{"formula": "IrPtCo6Ni2", "sg": "Pm", "xc": "GGA-PBEsol", "energy of mixing from IrCo3Ni and PtCo3Ni in the R3m structure [meV/atom]": 5.809, "Poisson's ratio (Hill average)": 0.287, "longitudinal speed of sound in a polycrystal [km/s]": 5.820, "transverse speed of sound in a polycrystal [km/s]": 3.183, "elastic Debye temperature [K]": 467.4}